Q: What does r2SCAN on HSE06 geometries give for the La-C pair (La_{Hf}–C_{O}) in ferroelectric orthorhombic hafnium oxide (charge 0, spin 1/2, on the O site with 4 Hf at a mean 2.18 Å, about C1 symmetry, nucleus: Hf with 6 O at 1.99 to 2.30 Å and 1 C at 2.17 Å, 2.17 Å from the atom with the most spin) (remark: the electron may be partly the host's own; the isotropic part lacks core polarization)?
A: The ¹⁷⁷Hf Fermi contact hyperfine interaction is 2.43 MHz and the dipolar ¹⁷⁷Hf hyperfine coupling constant T (A∥ = a_iso + 2T) is 2.37 MHz.